DFT results

WC gives NaPt3B (P6/mmm) a DOS near E$_F$ (about ±0.4 eV) of 0.286 states/eV per atom.
vdW-DF-cx predicts that a neutral P vacancy (next to 6 Nb) in Nb$_2$TaP$_3$ (P$\bar{6}$m2) (24 atoms/cell) has a DOS near E$_F$ (about ±0.4 eV) of 0.409 states/eV per atom.
DFT-PBEsol gives the neutral C self-interstitial in Al$_2$Ta$_3$Ti$_3$C$_4$ (P3m1) (48 atoms/cell) a DOS near E$_F$ (about ±0.4 eV) of 0.346 states/eV per atom.
DFT-r2SCAN predicts that a neutral Si vacancy in tr3-calcium disilicide (48 atoms/cell) (remark: doubtful: the average over energy may be far from the value at the Fermi level itself, and can even change the other way) has a DOS near E$_F$ (about ±0.4 eV) of 0.220 states/eV per atom.
DFT-PBEsol gives neutral H in an interstitial position in MgLi$_7$ (P$\bar{6}$m2) (48 atoms/cell) a DOS near E$_F$ (about ±0.4 eV) of 0.432 states/eV per atom.
PW91 predicts that a neutral Li vacancy in Heusler InAg$_2$Li (32 atoms/cell) (remark: doubtful) has a DOS near E$_F$ (about ±0.4 eV) of 0.312 states/eV per atom.
DFT-PBE predicts that a Pb-on-Ga substitution (site 3 of 3) in AlGa$_5$As$_3$Sb$_3$ (R3) (on 1 of 10 sublattice sites) (remark: doubtful) has a DOS near E$_F$ (about ±0.4 eV) of 0.152 states/eV per atom.
DFT-PBEsol predicts that NiPdCoFe$_3$ (Amm2) has a DOS near E$_F$ (about ±0.4 eV) of 0.961 states/eV per atom, a spin polarization around the Fermi energy of -35.87 % and a maximum site-projected spin moment of 2.754 Bohr magnetons.